Calculated properties

| crystal | symmetry | method | result |
|---|---|---|---|
| monoclinic Ca3Cu3Ga6SnSi2 | C2, No. 5 | r2SCAN | mean distance from Si to its 5 nearest neighbours 2.452 Å; mean distance from Sn to its 5 nearest neighbours 2.689 Å |
| monoclinic Ba2Mg2Au2Si3Ge | C2, No. 5 | r2SCAN | mean distance from Si to its 5 nearest neighbours 2.636 Å; mean distance from Ge to its 5 nearest neighbours 2.742 Å |